Q: What does DFT-r2SCAN give for a Zn atom (bonded to 4 O; 3.71 Å from the defect) at an O vacancy (charge 0; the missing O was bonded to 1 In, 1 Ga and 1 Zn; nearest metals In at 1.4 Å, Ga at 1.6 Å, Zn at 2.3 Å, Zn at 2.8 Å and Zn at 3.0 Å) in amorphous InGaZnO4 (a-InGaZnO4) (remark: such values missed their lab check; a learned potential made the glass)?
A: The quadrupole coupling C_Q of ⁶⁷Zn is 14.2 MHz and the field-gradient asymmetry η is 0.40.

Task: estimate the ωB97M-V//ωB97X-D3(BJ) result for the gas-phase dissociation Mo(NtBu)2F2 → Mo(NtBu)2F + F (remark: not checked against measurements).
Answer: bond dissociation energy at 0 K 5.37 eV

Q: What does DD-r2SCAN give for a substitutional Au dopant complexed with a substitutional Te dopant in diamond cubic silicon (net spin 2 μB at charge +1 and 1 μB at charge 0) (remark: the spin is unsure; such barriers missed their lab check, and real ones can be far lower)?
A: The Marcus capture barrier (electron capture at charge +1) is 0.46 eV and the Marcus capture barrier (hole capture at charge 0) is 0.16 eV.

Q: What does DFT-r2SCAN give for B_Si substitutional defect at the coincidence-site interface of tetragonal-phase WSi2(110) and Ta-terminated WC-structured TaN(0001) (most stable site, one solute atom per 0.71 nm², matched at 4:9 surface cells, rotated by 0.2°, TaN strained by 3.1% and 2.3%) (remark: an idealized interface, with no sites tried inside the TaN)?
A: The shortest B-Si distance from the solute is 2.32 Å, the shortest B-W distance from the solute is 2.34 Å, the shortest B-Ta distance from the solute is 2.38 Å, the Bader charge of the B solute is -0.83 e and the Voronoi volume of the B solute is 11.9 Å³.

Q: What does DFT-r2SCAN give for an In atom (bonded to 6 O; 2.71 Å from the defect) at an O vacancy holding one H (charge -1; as H on metal; the missing O was bonded to 1 In and 2 Ga; nearest metals Ga at 1.7 Å, Ga at 1.9 Å, In at 2.0 Å, In at 3.2 Å and Ga at 3.2 Å) in amorphous In-Ga oxide (In:Ga = 3:1) (remark: such values missed their lab check, which had only other elements; a learned potential made the glass; it may ionize in a larger cell; metals trap two of the electrons, and in HSE06 such forms are almost never as stable as charge +1)?
A: The quadrupole coupling C_Q of ¹¹⁵In is -200 MHz and the field-gradient asymmetry η is 0.45.

Task: estimate the HISS + transition-state theory with a kT/h prefactor result for an O vacancy near the interface of monoclinic-phase HfO2(001) on an amorphous SiO2 layer (0.7 Å into the monoclinic HfO2 from interface 1, total charge +2, reaction: H in the O vacancy + H on a nearby anion → the vacancy + H2) (remark: one path at one site in one model; not checked against measurements).
Answer: log10 of the zero-point-corrected forward rate per second (at 125 °C) 0.2, log10 of the zero-point-corrected forward rate per second (at 400 °C) 5.6, log10 of the zero-point-corrected reverse rate per second (at 125 °C) 8.5 and log10 of the zero-point-corrected reverse rate per second (at 400 °C) 10.6

Q: What does harmonic transition-state theory on optB88-vdW//rev-vdW-DF2 give for the reaction cyclo[CH(SiH3)CHCHCHCH]* → cyclo[CH(SiH2)CHCHCHCH]* + H* on Si-terminated TiSi(210) (axes b < c < a) (remark: the same calculation in rev-vdW-DF2 missed its lab check on barriers)?
A: The log10 of the forward rate constant in s⁻¹ (200 °C) is 11.2, the log10 of the forward rate constant in s⁻¹ (300 °C) is 11.6, the log10 of the forward rate constant in s⁻¹ (400 °C) is 11.8, the log10 of the backward rate constant in s⁻¹ (300 °C, per site at unit coverages) is 11.1 and the log10 of the reaction probability per collision from the gas (300 °C) is 0.0.

Q: What does DFT (LDA) give for anatase TiO2 ((100) film at +3% biaxial strain, space group Imma, the ideal anatase cell's axes, single domain at 0 K and fixed strain) (remark: the same calculation in r2SCAN+rVV10 missed its lab check)?
A: The permittivity between fields of ±1 MV/cm (normal to the film) is 41.4, the polarization induced by 1 MV/cm (normal to the film) is 3.58 μC/cm² and the energy density stored at 1 MV/cm (normal to the film) is 1.80 J/cm³.

Task: estimate the DFT-r2SCAN result for a Ga atom (neighbours O at 1.81, 1.86, 1.86 and 1.86 Å; nearest metal Ga at 2.78 Å; 4.67 Å from the defect) at an O vacancy (charge +1; the missing O was bonded to 3 Ga; nearest metals Ga at 1.7 Å, Ga at 2.5 Å, Ga at 2.6 Å, Ga at 3.6 Å and Ga at 3.6 Å) in amorphous Ga2O3 (a-Ga2O3) (remark: not checked against measurements; a learned potential made the glass; this method's Ga and In couplings were 30 to 70% too small in two measured radicals; the isotropic part lacks core polarization; this form is never the stable one in HSE06).
Answer: isotropic ⁶⁹Ga hyperfine coupling 50.0 MHz, principal ⁶⁹Ga hyperfine value (smallest in size) 47.8 MHz, principal ⁶⁹Ga hyperfine value (middle in size) 47.9 MHz and principal ⁶⁹Ga hyperfine value (largest in size) 54.3 MHz

Q: What does PBEsol on r2SCAN+rVV10 geometries give for a freestanding (100)-oriented antipolar Pbca Hf0.5Zr0.5O2 thin film with a thickness of 6 cation layers (indexed on a 10.0 × 5.2 × 5.1 Å cell, Hf and Zr in alternate planes, in-plane lattice relaxed, with areas as cut, bare) (remark: not checked against measurements)?
A: The surface energy (mean of both faces) is 1.81 J/m², the energy relative to the bulk monoclinic (P21/c) phase is 541.6 meV per cation, the energy of the crystal that it was cut from relative to the bulk monoclinic (P21/c) phase is 40.9 meV per cation and the magnitude of the difference between its faces' vacuum levels is 0.00 eV.

Task: estimate the DFT-PBEsol result for N interstitial at the 1/2⟨111⟩ screw dislocation in tungsten in Im-3m, No. 229 (Burgers vector 1/2⟨111⟩, line along ⟨111⟩, one defect per 8.2 Å of line) (remark: the same calculation in r2SCAN missed its lab check).
Answer: binding energy to the dislocation (positive if they attract) 1.81 eV

Task: estimate the optB88-vdW//rev-vdW-DF2 result for Mo(NH2)(HI)I2* on the Mo/N-terminated β-Mo2N(001) surface (remark: the same calculation in rev-vdW-DF2 missed its lab check; close to its periodic image, so may depend on the cell's size; some starts fell apart, so it may be short-lived).
Answer: formation energy (against Mo(s), HI(g), NH3(g) and H2(g)) -5.25 eV

Q: What does ωB97M(2)//PBE0-D3(BJ) give for the gas-phase reaction Ga(OMe)3 + NH3 → Ga(NH2)(OMe)2 + MeOH (remark: not checked against measurements; the saddle lies below the separated products; the reactants first form a complex; the barrier from the reactants' complex may be much higher)?
A: The activation enthalpy at 298 K (one step, from separated reactants) is -21.9 kJ/mol.

Task: estimate the DFT-HSE06 result for Br on O's site in hexagonal La2O3 in P-3m1 (on the 1a site with 6 La + 6 O neighbours at a mean 2.94 Å, with the pure elements as reservoirs) (remark: not checked against measurements).
Answer: formation energy with Fermi level at valence band top (charge 0) 4.64 eV

Q: What does DFT-r2SCAN give for the (312) twin boundary in C11b-structured WSi2 (remark: not checked against measurements)?
A: The work of separation is 2.84 J/m².

Q: What does RPBE//r2SCAN+rVV10 give for the reaction InCl3(NMe3)* + NMe3(g) → InCl3(NMe3)2* at a top In atom (originally bonded to 5 O) on bare bixbyite In2O3(111) (1.78 nm² cell) (remark: not checked against measurements; a state may be metastable)?
A: The reaction energy of the ligand's uptake is 1.29 eV.

Q: What does r2SCAN-D4//PBE0-D3(BJ) give for the gas-phase reaction Zr(NMe2)3(dmp) → Zr(NMe2)3 + dmp (dmp: 3-dimethylaminopropyl) (remark: not checked against measurements)?
A: The bond dissociation enthalpy at 298 K is 308.1 kJ/mol.

Task: estimate the r2SCAN on r2SCAN+rVV10 geometries result for a C atom (bonded to 3 H and C; one of 2 alike) of intact adsorbed AlMe2(OiPr) on NiAl(110) (clean surface) (coverage 1.08 per nm²).
Answer: Bader charge of C (ground state) 0.04 e, Bader charge of C (with the core hole, counting its charge) -1.11 e, adsorbate's gain of Bader electrons with the core hole (which overstates the charge transfer) 0.33 and range of the initial-state C 1s shifts over the like atoms (highest less lowest) 0.14 eV

Q: What does r2SCAN+rVV10 give for the reaction RuO3(OH)* + H2 → RuHO3* + H2O on hydroxylated monoclinic ZrO2(-111), with 4.5 bridging OH per nm², carrying the product of O-H* + RuO4 → O-RuO3(OH)* (1.33 nm² cell)?
A: The length of the new Ru-H bond in the product is 1.60 Å.

Q: What does optB88-vdW//rev-vdW-DF2 give for an overlayer of NH2 species on the NiSi(010) slab terminated by both Ni and Si atoms (bulk axes b < a < c) (1.16 nm² cell) (remark: not checked against measurements; the surface itself rearranges)?
A: The mean formation energy per adsorbate (12.1 per nm², against NH3(g) and H2(g)) is -0.45 eV.

Task: estimate the RPBE on rescaled rev-vdW-DF2 geometries result for outward carbon transport at the (110)-oriented rhodium surface (1.6 C atoms/nm², from its most stable site 2.15 to 4.3 Å deep to that up to 2.15 Å deep).
Answer: overall barrier (without zero-point energy) 1.50 eV

Q: What does RPBE at r2SCAN's lattice give for a Mg dopant on a Hf site complexed with a N dopant on an O site in baddeleyite-type hafnium oxide (charge +2, at a 3-fold site of O, C1 symmetry, local vibrational mode: the 2nd highest of 2, an asymmetric O-N-O stretch) (remark: its lab check passed, but had no case like this)?
A: The harmonic wavenumber is 865 cm-1.

Task: estimate the ωB97M-V//ωB97X-D3(BJ) result for gaseous MoHCl3 (name: trichlorohydridomolybdenum) (remark: the singlet is spin-contaminated, so the true gap is probably about twice this).
Answer: electronic energy of the singlet relative to the triplet 0.37 eV

Q: What does rev-vdW-DF2//r2SCAN+rVV10 give for the reaction Ag* + Cl* + HNMe2(g) → Ag vacancy + Ag(NMe2)(g) + HCl(g) at a top Ag atom (originally bonded to 4 Cl) on AgCl (100) (1.81 nm² cell) (remark: r2SCAN+rVV10 missed its lab check on which materials etch; the whole slab distorted, so it may not be the real surface)?
A: The overall reaction energy per atom removed is 3.82 eV.

Task: estimate the RPBE//rev-vdW-DF2 result for CH3N(CH)CH2(ads) on Ir(111) (remark: the same calculation in rev-vdW-DF2 missed its lab check).
Answer: formation energy (against CH4(g), NH3(g) and H2(g)) 3.76 eV

Q: What does DFT-r2SCAN give for interfacial P in Mo(110)/bcc Ta(110) matched in a coincidence cell (most stable site, one solute atom per 0.63 nm², matched at 9:8 surface cells, rotated by 19.5°, Ta strained by 1.1% and 1.1%) (remark: an idealized interface, with no sites tried inside the Ta; an atom of the conductor has entered the other material)?
A: The shortest P-Mo distance from the solute is 2.49 Å, the shortest P-Ta distance from the solute is 2.53 Å, the Bader charge of the P solute is -1.42 e and the Voronoi volume of the P solute is 14.6 Å³.

Task: estimate the optB88-vdW//rev-vdW-DF2 result for the reaction CH3C(CH)N* + O* → CH3C(C)N* + OH* on the Mo(321) surface (remark: the same calculation in rev-vdW-DF2 missed its lab check).
Answer: activation barrier from the separately adsorbed reactants 1.46 eV

Q: What does r2SCAN on HSE06 geometries give for H at an interstitial site complexed with a N self-interstitial in wurtzite gallium nitride in P63mc, No. 186 (charge +1, spin 1/2, about C1 symmetry, nucleus: Ga with 4 N at 1.91 to 1.92 Å, 1.91 Å from the atom with the most spin)?
A: The quadrupole coupling eQVzz/h of ⁶⁹Ga is 20.7 MHz and the net spin on the atom (in its Voronoi cell) is -0.005 electrons.

Q: What does r2SCAN+rVV10 give for polar orthorhombic (Pca21) HfO2 with Si on 6.25% of the cation sites and uncompensated vacancies on 1.56% of the O sites (stress-free, one quasi-random Hf30Si2O63 cell, single domain, axis 1 the long one and 3 along the polarization as counted from fluorite)?
A: The clamped-ion piezoelectric constant e33 is 0.53 C/m², the internal-strain part of the piezoelectric constant e33 is -2.26 C/m² and the clamped-ion elastic constant C33 is 460 GPa.

Q: What does rev-vdW-DF2//PBE0-D3(BJ) give for the gas-phase reaction AlH2(CH3CH(CH3)O) → AlH2(CH3) + CH3CHO (remark: not checked against measurements)?
A: The reaction enthalpy at 298 K is 169.3 kJ/mol.

Task: estimate the PBEsol on HSE06 geometries result for interstitial C next to interstitial N in 4H-SiC in P63mc (4H polytype, charge 0, spin 1/2, about C1 symmetry, nucleus: C with 1 C at 1.43 Å and 3 Si at 1.85 to 1.90 Å, 1.43 Å from the atom with the most spin) (remark: this charge is never the stable one).
Answer: isotropic ¹³C hyperfine coupling a -8.01 MHz, axial ¹³C hyperfine coupling b (A∥ = a + 2b) 6.31 MHz and net spin on the atom (in its Voronoi cell) 0.068 electrons

Q: What does LAK on r2SCAN geometries give for an O atom (bonded to 1 In and 4 Zn at 1.96 to 2.44 Å) in amorphous In-Zn oxide (In:Zn = 1:3) (defect-free, quenched sample 2) (remark: such values missed their lab check; a learned potential made the glass)?
A: The quadrupole coupling C_Q of ¹⁷O is -1.77 MHz.